First-principles data

* amorphous MoO$_3$ with 4.1 OH/nm² (model of the native oxide on Mo), inhibitor layer of 3-hexyne (bound by hexyne + H* → C6H11*), 1.46 nm² cell: rev-vdW-DF2//r2SCAN+rVV10 (remark: r2SCAN+rVV10 missed its lab check on layers' densities and losses; one patch of a glass that a learned potential made) saturation coverage (until sites run out or further molecules gain over 0.6 eV less than the first) 2.7 molecules per nm²
* a 2-atom Cu cluster on Pt(111), lowest flat-lying form: r2SCAN+rVV10 (remark: the program warned about an electronic state) shortest Cu-Cu distance within the cluster 2.54 Å, shortest distance to a surface Pt atom 2.46 Å, net Bader charge on the cluster 0.62 e, net Hirshfeld spin moment on the cluster 0.0 μB, adhesion energy against the free cluster frozen in this shape (positive if bound) 5.67 eV
* H$_2$PO$_4$⁻-mediated hydrolysis of the Si–O linkage in the SiO$_2$ model compound Si(OH)$_3$-OSi(OH)$_3$ under aqueous conditions, 3 further explicit waters, etchant at 1 mol/L, an alternative to the lowest path found, associative path: LC-ωPBE-D3(BJ)/SMD//B3LYP-D4 (remark: this method missed its lab check) Gibbs energy barrier at 25 °C (largest rise from the reactants or any minimum reached first) 64.6 kJ/mol
* the aqueous oxidation of the Si-Ge bond of SiH(GeH3)2-GeH3 (a cluster model of SiGe) by peracetic acid, 3 further explicit waters, etchant at 1 mol/L, multistep oxidation: ωB97M-V/SMD//B3LYP-D4 (remark: this method missed its lab check) Gibbs energy of the reactant complex relative to the separated reactants (25 °C) 21.8 kJ/mol, Gibbs energy of the first transition state relative to the separated reactants (Si-O forms and 2 H transfers, 25 °C) 97.2 kJ/mol, Gibbs energy of the intermediate relative to the separated reactants (adduct, 25 °C) 95.4 kJ/mol, Gibbs energy of the second transition state relative to the separated reactants (Ge-O forms, Si-Ge breaks, O-O breaks and 2 H transfers, 25 °C) 121.2 kJ/mol, Gibbs energy of the product complex relative to the separated reactants (25 °C) -390.8 kJ/mol
* gas-phase dissociative ionization e⁻ + HfCl3(acac) → HfCl2(acac) + Cl⁺ + 2 e⁻, acac: acetylacetonato: B2GP-PLYP-D3(BJ)//ωB97X-D3(BJ) (remark: not checked against measurements) thermochemical threshold energy at 0 K 17.30 eV
* Nb2N (P-31m), Ni migration by the vacancy mechanism, on Nb's site, paired with a vacancy of Nb: HSE06 on r2SCAN geometries (remark: not checked against measurements; a hybrid on so coarse a k-mesh is unreliable in a metal; activation energies built on it missed their lab check) migration barrier (within the (001) plane) 3.14 eV
* interstitial O$_2$ in a-InGaZnO$_4$ (cooling rate 270 K/ps), charge -1, as a superoxide ion, with O bonded to In at 2.57 Å, In at 2.58 Å, and O bonded to Zn at 2.27 Å, In at 2.37 Å: r2SCAN (remark: a learned potential made the glass) O-O bond length 1.331 Å, highest harmonic wavenumber of the defect's atoms, with the host held 1147 cm-1, mean Bader charge of that O -0.41 e
* amorphous InGaZnO_x (In/Ga/Zn molar ratio 1/1/2), O atom (bonded to 2 Ga and 2 Zn; 3.50 Å from the defect) at interstitial H (charge -1; as a hydroxyl; nearest metals Zn at 2.5 Å, Zn at 2.6 Å, Ga at 2.9 Å, In at 3.4 Å and Ga at 3.5 Å): LAK on r2SCAN geometries (remark: such values missed their lab check; a learned potential made the glass; metals trap two of the electrons, and in HSE06 such forms are almost never as stable as charge +1) quadrupole coupling C_Q of ¹⁷O 2.67 MHz
* aqueous ligand substitution [CrO$_2$(O$_2$)(OH)]⁻ + H$_2$O$_2$ → [CrO(O$_2$)$_2$(OH)]⁻ + H$_2$O, ligand, in any protonation state: peroxide: PBE0-D3(BJ)/SMD//B3LYP-D4 with 12 explicit outer waters (remark: not checked against measurements, and ωB97M-V/SMD's mean absolute error on binding constants is 1.8 log units) log10 of the equilibrium constant at 25 °C 5.6
* β-trisilicon tetranitride (P6$_3$/m, No. 176), niobium incorporated on the silicon sublattice, net spin 1 μB at charge -2 and 0 μB at charge -3: DD-r2SCAN (remark: one charge is never the lowest (negative U); such values missed their lab check) relaxation energy (charge -2, from the geometry of charge -3) 2.09 eV, relaxation energy (charge -3, from the geometry of charge -2) 1.02 eV
* Sn$_5$Ba$_3$ (Cmcm, No. 63), r2SCAN structure, axes b < a < c: LAK ballistic conductance per area (across the (111) plane) 0.185 ×10¹⁵ S/m²
* AlIr (Pm$\bar{3}$m, No. 221), substitutional Hf on the Al sublattice at an anti-phase boundary on (110), with a shift of 1/2[1-11], after sliding sideways from the ideal structure: r2SCAN (remark: not checked against measurements) segregation energy (on the site nearest the fault plane, negative if bound) -0.663 eV
* amorphous ternary oxide containing gallium and zinc in a mole ratio of 1 to 2, Zn atom (bonded to 4 O; 3.70 Å from the defect) at an O vacancy (charge +2; the missing O was bonded to 4 Zn; nearest metals Zn at 2.1 Å, Zn at 2.4 Å, Zn at 2.5 Å, Zn at 2.9 Å and Ga at 3.0 Å): r2SCAN (remark: such values missed their lab check; a learned potential made the glass; includes a lasting rearrangement of the glass) quadrupole coupling C_Q of ⁶⁷Zn 8.5 MHz, field-gradient asymmetry η 0.28
* uncharged 180° domain wall in an NbOI2-type monolayer of NbOBr2, at +2% strain along the metal-oxygen chain axis with the other axis held, started between two pairs of chains, two walls per 4 cells: PBEsol (remark: not checked against measurements; the wall may be at a saddle, and functionals differ widely) wall energy (negative if stripes are preferred) 0.63 meV/Å, wall width (from the steepest gradient between rows) 4.0 Å, peak polar displacement between the walls as a share of the uniform layer's 1
* reaction Ir(MeCp)(chd)* → Ir(cyclo[CH2CHCHCHCHCH])(MeCp)* + H* on Ir(111), chd: 1,3-cyclohexadiene: harmonic transition-state theory on rev-vdW-DF2 (remark: this method missed its lab check on barriers) log10 of the forward rate constant in s⁻¹ (200 °C) 8.9, log10 of the forward rate constant in s⁻¹ (300 °C) 9.8, log10 of the forward rate constant in s⁻¹ (400 °C) 10.4, log10 of the backward rate constant in s⁻¹ (300 °C, per site at unit coverages) -14.4, log10 of the reaction probability per collision from the gas (300 °C) 0.0
* Ga dangling bond back-bonded to three As atoms near the HfO$_2$/GaAs(110) interface, 1.0 Å into the GaAs from interface 2, the lower (110) face of GaAs against HfO2, total charge 0, reaction: Ga• + HF → Ga-F + H: HSE06 (remark: one path at one site in one model; the released atom ends up bonded, not free; not checked against measurements) reaction energy (final less initial state) -0.83 eV
* elementary step SiI$_2$* + * → SiI* + I* on tetragonal WSi$_2$(112) with Si termination: r2SCAN+rVV10//rev-vdW-DF2 (remark: the same calculation in rev-vdW-DF2 missed its lab check; the saddle is mainly another motion than the bond's breaking) energy of the transition state relative to the gas-phase reactant -2.74 eV
* gas-phase dissociative electron attachment e⁻ + FeCp(OH) → FeCp + OH⁻: PBE0-D3(BJ)//ωB97X-D3(BJ) (remark: not checked against measurements; a ground state's spin is unsure) thermochemical threshold energy at 0 K 2.80 eV
* initially clean Cu(111) with 1.5 Cl atoms added per nm², recoil ejection of CuCl from the surface, kick along the outward normal to the group CuCl as a whole with ligands that it shared with its neighbours, which has 9 Cu-Cu and 2 Cl-Cu bonds to the surface and whose Cu lies 1.84 Å below the highest atom, 0.66 nm² cell at 0 K: RPBE on r2SCAN geometries (remark: the same calculation in r2SCAN missed its lab check on differences between elements' cohesive energies) frozen-atom removal energy (to take neutral CuCl far away with every atom frozen) 3.30 eV
* hydroxylated m-HfO$_2$(001), OH_br density = 7.6 nm⁻² (br = bridging), reaction O-H* + AlMe2Cl → O-AlMeCl* + CH4 (first ligand exchange), 1.06 nm² cell: r2SCAN+rVV10 Bader charge of the reacting H atom at the transition state 0.47 e, Bader charge of the reacting Al atom at the transition state 2.49 e, Bader charge of the reacting C atom at the transition state -0.63 e
* dissociation of adsorbed HCN into CH* and N* on Al-terminated θ-CuAl$_2$(001): optB88-vdW//rev-vdW-DF2 (remark: not checked against measurements; the surface itself rearranges) reaction energy (each species adsorbed separately) -1.47 eV
* dissociative electron attachment to gas-phase MgO yielding O⁻ and Mg: ωB97M-V//ωB97X-D3(BJ) (remark: not checked against measurements; spin-contaminated) thermochemical threshold energy at 0 K 0.63 eV
* gas-phase dissociative ionization e⁻ + GaBr3(SMe2) → GaBr2(SMe2) + Br⁺ + 2 e⁻: B2GP-PLYP-D3(BJ)//ωB97X-D3(BJ) (remark: not checked against measurements) thermochemical threshold energy at 0 K 15.47 eV
* reaction Ru(CH3)Cp(CO)2(g) + 6 (CH3)2NNH2(g) → Ru(s) + 6 CH3NCH2(g) + 6 HCN(g) + 2 CO(g) + 10 H2(g): rev-vdW-DF2 (remark: this method missed its lab check, putting depositions too far uphill) electronic reaction energy 12.51 eV, reaction free energy with each gas at 1 bar (200 °C) -2.20 eV, reaction free energy with each gas at 1 bar (300 °C) -4.65 eV, reaction free energy with each gas at 1 bar (400 °C) -7.12 eV